DFT results

At the DFT (LDA) level, a gold dopant on a lithium site (AuLi) in LiIrSn4 [Fmmm] (1 in 4) (remark: doubtful: it includes the strain energy of another functional's geometry) shows an energy of substitution of 1.33 eV.
At the PET-OMAD-S (machine-learned potential) level, a niobium dopant on a tungsten site (Nb_W) (next to 6 V and 2 W) in V3W5 [Im-3m] (1 in 20) shows an energy of substitution of 0.21 eV.
According to PBEsol+D3(BJ), Cl substituting for F in BaMgBiF [P4/nmm] (1 in 8) (remark: doubtful: it includes the strain energy of another functional's geometry) has an energy of substitution of 2.37 eV.
According to SG4, W substituting for Hf (site 2 of 4) in Hf7TiC8 [R-3m] (1 in 21) (remark: doubtful: it includes the strain energy of another functional's geometry) has an energy of substitution of 1.61 eV.
According to DFT (PBEsol), a rhodium dopant on a silicon site (RhSi) (6-fold site) in Pt2Si3 [P63/mmc] (1 in 18) has an energy of substitution of 0.65 eV.
According to DFT (LDA), a silicon dopant on a carbon site (SiC) (next to 2 Ge and 2 Sn) in ordered Sn0.5Ge2.5C [Cm] (1 in 8) (remark: doubtful: it includes the strain energy of another functional's geometry) has an energy of substitution of -0.83 eV.
At the hybrid DFT (HSE06) level, a titanium dopant on a tungsten site (TiW) in Nb3WMo4 [P4/mmm] (1 in 4) (remark: doubtful) shows an energy of substitution of 0.03 eV.
At the r²SCAN+rVV10 level, Sn substituting for Si (site 2 of 4) in RuSi4P4 [P1] (1 in 16) (remark: doubtful: the cell isn't fully relaxed) shows an energy of substitution of 0.89 eV.
At the SevenNet-l3i5 (machine-learned potential) level, a cobalt dopant on a zinc site (CoZn) (6-fold site) in Ti3Zn3N [Fd-3m] (1 in 12) shows an energy of substitution of 0.11 eV.
According to DFT (r2SCAN), a selenium dopant on an oxygen site (SeO) (site 3 of 5) in B-type scandium sesquioxide [C2/m] (1 in 27) has an energy of substitution of 5.70 eV.
According to SevenNet-l3i5 (machine-learned potential), Cd substituting for In in Pd4In3Al [R3] (1 in 12) has an energy of substitution of 0.24 eV.
At the hybrid DFT (HSE06) level, an yttrium dopant on a scandium site (YSc) (15-fold site) in Sc5Si3 [P63/mcm] (1 in 30) shows an energy of substitution of 0.17 eV.